Simulation summary

formula  case  method  result
chain-C6 adsorbed on Al-terminated RuAl(100)  chain-C6: a chain of bare carbon atoms  rev-vdW-DF2  shortest bond from adsorbate C to surface Al 2.02 Å; longest C-C bond length within the adsorbate 1.33 Å
CH2 on the bare NiAl(110) surface  non-dissociative adsorption, θ = 1.08 nm⁻²  vdW-DF2  shortest bond from adsorbate C to surface Al 1.98 Å
CH2CH adsorbate on Al3Ta(110), Al-terminated  -  rev-vdW-DF2  shortest bond from adsorbate C to surface Al 2.02 Å; longest C-H bond length within the adsorbate 1.10 Å; C-C bond length within the adsorbate 1.38 Å
CH2CHCH adsorbed on Al-terminated θ-CuAl2(001)  -  rev-vdW-DF2  shortest bond from adsorbate C to surface Al 2.02 Å; longest C-H bond length within the adsorbate 1.10 Å; C-C bond length within the adsorbate 1.42 Å
CN adsorbate on Al3Ti(110), Al-terminated  -  rev-vdW-DF2  shortest bond from adsorbate C to surface Al 2.04 Å; shortest bond from adsorbate C to surface Ti 2.10 Å; shortest bond from adsorbate N to surface Al 1.95 Å; shortest bond from adsorbate N to surface Ti 2.20 Å; C-N bond length within the adsorbate 1.40 Å
adsorbed CHNCH on Al/Co-terminated CoAl(110)  -  rev-vdW-DF2  shortest bond from adsorbate C to surface Al 2.01 Å; shortest bond from adsorbate C to surface Co 1.90 Å; shortest bond from adsorbate N to surface Al 1.92 Å; shortest bond from adsorbate N to surface Co 1.92 Å; longest C-H bond length within the adsorbate 1.11 Å; longest C-N bond length within the adsorbate 1.42 Å
CH3CH adsorbed on Al-terminated γ-TiAl(110)  -  rev-vdW-DF2  shortest bond from adsorbate C to surface Al 2.20 Å; shortest bond from adsorbate C to surface Ti 2.26 Å; shortest bond from adsorbate H to surface Ti 1.92 Å; longest C-H bond length within the adsorbate 1.16 Å; C-C bond length within the adsorbate 1.55 Å
CHNH adsorbed on Al/Sc-terminated Al3Sc(111)  -  rev-vdW-DF2  shortest bond from adsorbate C to surface Al 1.98 Å; shortest bond from adsorbate C to surface Sc 2.39 Å; shortest bond from adsorbate N to surface Al 1.94 Å; shortest bond from adsorbate N to surface Sc 2.32 Å; C-H bond length within the adsorbate 1.10 Å; C-N bond length within the adsorbate 1.38 Å